First-principles data

Compound & Space group & Case & Theory & Remark & Result \\
\hline
ZrRuPdGa & I-4m2 & (100) surface, 8.4 Å film & r2SCAN+D3(BJ)-ATM & - & density of states within about 0.2 eV of the Fermi level 0.521 states/eV per atom \\
Sn$_6$Mg$_5$Ca(010) slab & C2/m & 14.3 Å film & DFT-PBEsol & - & density of states within about 0.2 eV of the Fermi level 0.453 states/eV per atom \\
SnPd$_2$BaSb(100) slab & P4/nmm & 7.0 Å film & DFT-PBEsol & - & density of states within about 0.2 eV of the Fermi level 0.692 states/eV per atom \\
Mo$_4$WNb$_2$(100) slab & Fmm2 & 6.3 Å film & HISS & - & density of states within about 0.2 eV of the Fermi level 0.735 states/eV per atom \\
V$_3$Ag$_2$S$_6$Se(10-10) slab & P-62m & 4.7 Å film & hybrid DFT (HSE06) & - & density of states within about 0.2 eV of the Fermi level 0.221 states/eV per atom \\
SnPt$_4$(001) slab & Imma & 7.3 Å film & r2SCAN+SOC & - & density of states within about 0.2 eV of the Fermi level 0.939 states/eV per atom \\
Pt2Pd3Zn2 & C2/m & (100) surface, 8.7 Å film & DFT-PBEsol & - & density of states within about 0.2 eV of the Fermi level 0.872 states/eV per atom \\
Sn$_2$ZnTm(101) slab & P4/nmm & 4.0 Å film & DFT-PBEsol & - & density of states within about 0.2 eV of the Fermi level 2.385 states/eV per atom; spin polarisation near the Fermi level -83.24 %; largest spin moment on one atom 1.237 μB \\
Au$_5$Pt & Cmmm & - & OFR2 & - & density of states within about 0.2 eV of the Fermi level 0.313 states/eV per atom \\
Sc6Au5Ga & Cmmm & (010) surface, 7.1 Å film & HISS & doubtful & density of states within about 0.2 eV of the Fermi level 0.483 states/eV per atom \\
rock-salt NpAs(001) slab & - & 8.6 Å film & DFT (LDA) & - & density of states within about 0.2 eV of the Fermi level 4.633 states/eV per atom; spin polarisation near the Fermi level 92.61 %; largest spin moment on one atom 3.630 μB \\
MoZrSi(010) slab & Pnma & 7.0 Å film & mBEEF & - & density of states within about 0.2 eV of the Fermi level 0.568 states/eV per atom \\
YLa$_2$Mg(110) slab & P4mm & 10.4 Å film & r2SCAN+D3(BJ) & - & density of states within about 0.2 eV of the Fermi level 1.319 states/eV per atom \\
SnInY(11-20) slab & P3m1 & 4.6 Å film & TASK & - & density of states within about 0.2 eV of the Fermi level 0.504 states/eV per atom \\
InAg$_3$(100) slab & Pmmn & 9.4 Å film & DFT (r2SCAN) & - & density of states within about 0.2 eV of the Fermi level 0.355 states/eV per atom \\
PdRh$_3$(100) slab & I4/mmm & 5.7 Å film & DFT (r2SCAN) & - & density of states within about 0.2 eV of the Fermi level 1.615 states/eV per atom \\